DFT results

crystal & symmetry & system & theory & remark & result & experimental value \\
\hline
rhombohedral Cu$_{4}$Ca$_{3}$ & R-3 & neutral N$_{i}$ defect, supercell of 28 atoms, under copper-rich conditions & DFT-PBEsol & - & E$_{f}$ -0.66 eV & - \\
tetragonal PdEuGe$_{3}$ & I4mm & (100) surface plane, 8.9 Å slab & SevenNet-0 (machine-learned potential) & - & specific surface energy 0.54 J/m² & - \\
hexagonal CuYP & P6$_{3}$/mmc & neutral Y$_{i}$ defect, vs. pure elements, 24 atoms/cell & DFT-r2SCAN & - & E$_{f}$ 5.01 eV & - \\
BaRhAl6 & P4/mmm & neutral Rh vacancy, 32-atom cell & rVV10 & - & near-Fermi-level density of states (DOS, window half-width ≈ 0.4 eV) 0.368 states/eV per atom & - \\
La2YCu3O6 & C2/m & - & DFT-PBEsol & without LO-TO splitting & highest-frequency Γ mode without LO–TO splitting 681 cm^-1 & - \\
tetragonal AgYS$_{2}$ & P-42$_{1}$m & (001) surface plane, 4.1 Å slab & SevenNet-0 (machine-learned potential) & - & specific surface energy 0.34 J/m² & - \\
LaInO3 & P21/m & (010) surface, 6.1 Å film & r2SCAN+SOC & - & calculated minimum direct band gap 2.995 eV & - \\
rhombohedral Cu$_{6}$Pt & R-3 & - & MEAM (force field) & - & elastic stiffness constant C$_{44}$ 39.81 GPa; ν (Hill average) 0.361; longitudinal sound velocity v$_{l}$ (polycrystalline) 4.388 km/s; aggregate shear-wave velocity V$_{S}$ 2.045 km/s; Debye temperature from elastic wave velocities 296.9 K & - \\
triclinic ordered Ga$_{0.4}$Al$_{0.6}$As$_{0.2}$Sb$_{0.8}$ & P1 & P$_{Sb}$ defect (site 2 of 4), 1/12 substitution & DFT-r2SCAN & - & unit cell dimension a 4.256 Å; b-axis length 6.003 Å; c 11.26 Å; mean dopant-site bond length (CN = 4) 2.427 Å; change in average atomic volume -2.388 % & - \\
Sc2Mn2O7 & Fd-3m & Bi substituting for Mn, 1 in 8 & DFT-HSE06 & - & calculated largest gap near E$_{F}$ 1.343 eV; calculated energy gap between occupied and unoccupied states 1.098 eV; cell spin magnetic moment 20 μB; maximum site-projected spin moment 2.821 μB & - \\
triclinic Ga$_{3}$Al$_{3}$N$_{5}$P & P1 & - & DFT-PBEsol & - & average volume per atom 12.2 Å^3/atom & - \\
monoclinic WMo$_{2}$ReB$_{8}$ & Pm & - & DFT-PBEsol & - & formation energy per atom -0.40 eV per atom & - \\
trigonal MoW$_{5}$N$_{6}$ & P3m1 & neutral V$_{N}$ defect (site 2 of 6), 48-atom host supercell & HSE03 & - & near-Fermi-level density of states (DOS, window half-width ≈ 0.4 eV) 0.585 states/eV per atom & - \\
trigonal ZnHg$_{2}$STe$_{2}$ & P3m1 & (11-20) surface plane, 6.5 Å slab & TASK & - & calculated minimum direct band gap 1.651 eV & - \\
CaGe2O5 & P-1 & Cr substituting for Ca, 1 in 4 & DFT (LDA) & - & cell spin magnetic moment 4 μB; maximum site-projected spin moment 3.638 μB & - \\
monoclinic ordered In$_{0.5}$Ga$_{0.5}$VO$_{4}$ & P2 & - & PET-MAD-S 1.6+D3(BJ) (machine-learned potential) & - & average volume per atom 10.2 Å^3/atom & - \\
orthorhombic AlTi$_{3}$ & Pmmn & - & BLYP & - & calculated energy gap 0.00 eV & AlTi3 (P63/mmc): band gap 0 eV (metallic, no gap) \\
tetragonal Bi$_{2}$ZnSr & I4/mmm & - & DFT-r2SCAN & doubtful & near-Fermi-level density of states (DOS, window half-width ≈ 0.4 eV) 0.180 states/eV per atom & - \\
HfVAu4 & P4/mmm & - & DFT-r2SCAN & - & average volume per atom 17.6 Å^3/atom & - \\
monoclinic AlAgSr$_{2}$ & P2$_{1}$/m & (100) surface plane, 11.9 Å slab & r2SCAN+D3(BJ)-ATM & - & work function 2.83 eV & - \\
orthorhombic PdK$_{2}$S$_{2}$ & Pbam & (100) surface plane, 13.6 Å slab & EV93 & - & ionization potential 3.25 eV & - \\
trigonal NiSn$_{2}$F$_{6}$ & P-3 & (10-10) surface plane, 20.3 Å slab & r2SCAN+rVV10 & doubtful: it includes the strain energy of another functional's geometry & specific surface energy 0.13 J/m² & - \\
trigonal ordered Ba$_{0.5}$Ca$_{0.5}$As$_{0.5}$P$_{0.5}$ & P3m1 & - & DFT-HSE06 & - & calculated energy gap 0.73 eV & - \\
tetragonal In$_{3}$AgP$_{2}$Se$_{2}$ & P-4m2 & Tl$_{In}$ defect (next to 4 P), 1/12 substitution & r2SCAN+rVV10 & - & ΔE$_{sub}$ 1.06 eV & - \\